According to r²SCAN, calcium zinc oxysulfide (P63mc) has a magnetic moment of 0.00 μB/atom. According to r2SCAN+rVV10, the (101) surface of AgReO4 (I41/a) has a surface energy of 0.44 J/m2. According to r²SCAN, RbHfO3 (rubidium hafnium oxide) (Pm-3m) has a formation energy of -2.64 eV/atom. At the r2SCAN+rVV10 level, La4Ge3 (lanthanum germanide) (I-43d) shows a volume of 29.1 Å³/atom. At the r²SCAN level, Sn2(AsO4)(PO4)(OH)2·2H2O (P1) shows a magnetic moment of 0.00 μB/atom. According to r2SCAN+U, PtW7O24 (platinum tungsten oxide) (P-1) has a largest atomic moment of 0.57 μB, a magnetisation of 0.00 T and a lead of parallel spins over the best other order of -7 meV per magnetic atom. At the r²SCAN level, CsCuHfSe3 (cesium copper hafnium selenide) (Cmcm) shows a density of 6.33 g/cm³, an energy above competing phases of -19 meV/atom and a cohesive energy of 4.40 eV/atom. According to DD-r2SCANH with spin-orbit coupling, HfGe2MoTe3O2F16 (C2) has a theoretical band gap of 3.70 eV. According to HISS, indium gallium zinc oxide (R3m) has a theoretical band gap by HISS of 3.98 eV and a theoretical excess of the least direct gap over the band gap by HISS of 0.00 eV. Measurements on ZnInGaO4 (R-3m) find a band gap of 3.5 eV (single crystal). At the HSE06 level, TaNCl2 (C2/m) shows a theoretical band gap of 3.21 eV. At the r²SCAN level, Sr8Ca7PdO16 (strontium calcium palladium oxide) (P-1) shows a shear modulus of 60 GPa and a Young's modulus of 149 GPa. At the r2SCAN+rVV10 level, CaAlC (calcium aluminum carbide) (R-3m) shows a density of 2.62 g/cm³, an energy above competing phases of 94 meV/atom, a cohesive energy of 4.80 eV/atom and a states at Fermi level of 0.25 per eV per atom. At the r2SCAN+U+rVV10 level, Mn2(SeO3)3(SeO4) (P-3) shows a volume of 12.8 Å³/atom. According to r²SCAN, Ni4GeSi3 (P21/m) has a density of 6.64 g/cm³, an energy above competing phases of 23 meV/atom, a cohesive energy of 4.97 eV/atom and a states at Fermi level of 0.26 per eV per atom. According to r2SCAN+rVV10, the (332) surface of Sc4C3 (I-43d) (remark: may be polar) has a surface energy of 2.31 J/m2. At the r²SCAN level, the (100) surface plane of Ti8Ge15WO48 (P1) shows a surface energy of 0.64 J/m2. At the r²SCAN level, ScHfSi2 (scandium hafnium silicide) (Amm2) shows a volume of 17.4 Å³/atom. According to r²SCAN, Ba2RuO3 (barium ruthenium oxide) (Immm) has a magnetic moment of 0.00 μB/atom. According to r²SCAN, Li11Ti5O16 (P-1) has a bulk modulus of 111 GPa. According to r²SCAN, LuTa2B6 (lutetium tantalum boride) (R-3m) has a density of 11.62 g/cm³, an energy above competing phases of 11 meV/atom, a cohesive energy of 7.19 eV/atom and a states at Fermi level of 0.19 per eV per atom. According to r2SCAN+rVV10, the (010) surface plane of Rb3BAs2 (C2/c) has a surface energy of 0.24 J/m2. According to r2SCANh, Mg2CdSb2 (Ibca) has a theoretical least direct gap of 1.38 eV, a theoretical band gap with spin-orbit coupling of 0.98 eV, a density of 4.52 g/cm³ and an energy above competing phases of 12 meV/atom. According to r²SCAN, WReO6 (P6/mmm) has a formation energy of -1.98 eV/atom. At the r²SCAN level, ScAuZnBa2O3 (P4/nmm) shows a volume of 18.9 Å³/atom.